Simulation summary

crystal; system; method; remark; result
Ge(100)-(2×1):Cl with one Cl per dimer atom; etch step (*Ge)2(*GeCl)GeCl + H2O(g) + H2O(g) → (*Ge)2(*GeCl)Ge(OH) + HCl(g) + H2O(g) (H2O replacing Cl, with a second H2O as the proton's relay), in-plane cell area of 1.28 nm²; HSE06-D3(BJ)//r2SCAN+rVV10 with a CCSD(T) cluster correction; not checked against measurements; "total binding energy of the two coadsorbed reactants relative to the free molecules and surface (negative if bound) -0.90 eV; E(separated products) − E(separated reactants) 0.55 eV; relative energy of the adsorbed product state (separated reactants = 0) -0.07 eV; total desorption energy of the two gaseous products 0.62 eV"
(111)-oriented silicon in which every top surface atom carries one H atom; etch step (*Si)GeH(OH)2 + HF(g) + H2O(g) → *SiH + GeHF(OH)2(g) + H2O(g) (HF breaking the last Ge-Si back bond, with H2O as the proton's relay), in-plane cell area of 1.15 nm²; HSE06-D3(BJ)//r2SCAN+rVV10 with a CCSD(T) cluster correction; not checked against measurements; "total binding energy of the two coadsorbed reactants relative to the free molecules and surface (negative if bound) -0.95 eV; E(separated products) − E(separated reactants) -0.17 eV; relative energy of the adsorbed product state (separated reactants = 0) -0.84 eV; total desorption energy of the two gaseous products 0.67 eV"
a-SiO₂, surface OH number density = 4.1 per nm²; "etch step (*O)2SiF2 + HF(g) + NH3(g) → (*O)SiF3 + *OH + NH3(g) (HF breaking the Si-O back bond, with NH3 as the proton's relay; once the site has reacted with 1 HF), Si site with initial d(Si–F) = 1.57, 1.58 Å and d(Si–O) = 1.59, 1.61 Å, 1.45 nm² supercell"; r2SCAN+rVV10; "not checked against measurements; one patch of a glass that a learned potential made; one site of one small amorphous model; the surface is metastable, as it has a lower form"; "total binding energy of the two co-adsorbed molecules before reaction (negative if bound) -1.84 eV; E_rxn, isolated reactants to isolated products -0.66 eV; reaction energy with products still adsorbed, relative to the separated reactants -1.27 eV; energy of the desorbed gaseous product relative to its adsorbed state 0.61 eV"
β-Si₃N₄(0001) with surface group densities of 6.0 nm⁻² for NH₂ and 6.0 nm⁻² for NH; "etch step (*N)2SiF2 + HF(g) + iPrOH(g) → (*N)SiF3 + *NH + CH3(CH(CH3)(OH))(g) (HF breaking the Si-N back bond, with iPrOH as the proton's relay; once the site has reacted with 1 HF; the site also has a dative bond to *NH2), in-plane cell area of 1.50 nm²"; r2SCAN+rVV10; "not checked against measurements; a lower adsorbed state, with the proton already passed, may exist"; total binding energy of the two coadsorbed reactants relative to the free molecules and surface (negative if bound) -1.60 eV
(100) surface of Si₀.₅Ge₀.₅ whose dimers each carry OH on silicon and H on germanium, on alternate sides of the row; etch step (*Ge)(*GeH)(*Si)Si(OH) + H2O(g) + H2O(g) → (*GeH)(*Si)Si(OH)2 + *GeH + H2O(g) (H2O breaking the Si-Ge back bond, with a second H2O as the proton's relay), reactant geometry at Si: r(Si–O) = 1.66, r(Si–Si) = 2.36, r(Si–Ge) = 2.39 and 2.47 Å, scissile bond 2.39 Å, A_cell = 1.22 nm²; rev-vdW-DF2//r2SCAN+rVV10; "not checked against measurements; one random arrangement of the alloy"; "total binding energy of the two coadsorbed reactants relative to the free molecules and surface (negative if bound) -1.29 eV; E(separated products) − E(separated reactants) -0.20 eV; ΔE_rxn (separated reactants → separated products, best site found) -0.28 eV; relative energy of the adsorbed product state (separated reactants = 0) -0.85 eV; energy required to desorb the volatile reaction product 0.64 eV"
amorphous HfO2 with 6.7 F per nm²; etch step *HfF4 + *O + HF(g) + H2O(g) → *HfF4-F + *O-H + H2O(g) (HF splitting its H-F bond over HfF4 and O, with H2O as the proton's relay), at a site where one Hf atom starts bonded to O at 1.96, O at 2.03, O at 2.03, F at 2.16, F at 2.18, F at 2.25, F at 2.43 Å, 1.19 nm² cell; HSE06-D3(BJ)//r2SCAN+rVV10; "not checked against measurements; one patch of a glass that a learned potential made; one site of one small amorphous model; the surface is metastable, as it has a lower form"; total binding energy of the two co-adsorbed molecules before reaction (negative if bound) -1.85 eV